{"compound": "AuNiBi2", "space_group": "P-3m1, #164", "method": "MACE-MPA-0 (machine-learned potential)", "B0 [GPa]": 76}
{"compound": "ordered Ge0.3Si0.7", "space_group": "R3m, #160", "method": "PET-MAD-S 1.6 (machine-learned potential)", "B0 [GPa]": 82}
{"compound": "fcc cobalt metal", "method": "PBE", "B0 [GPa]": 217, "lab value": "bulk modulus = 187 GPa (fcc)"}
{"compound": "Ce3InO", "space_group": "Pm-3m, #221", "method": "MACE-MPA-0 (machine-learned potential)", "B0 [GPa]": 71}